First-principles data

compound	system	theory	remark	A_iso(¹⁷⁷Hf) [MHz]	¹⁷⁷Hf anisotropic hyperfine parameter b (A∥ = a + 2b) [MHz]
monoclinic hafnia	vacancy–nitrogen complex (V_{O}–N_{O}), charge 0, spin 1/2, on the O site with 4 Hf at a mean 2.20 Å and the O site with 3 Hf at a mean 2.08 Å, about C1 symmetry, nucleus: Hf with 5 O at 2.07 to 2.17 Å and 1 N at 2.12 Å, 4.1 Å from the atom with the most spin	r2SCAN on HSE06 geometries	hardly checked against measurements for such a metal; the orbital term is left out, and may be large; the isotropic part lacks core polarization	66.5	5.99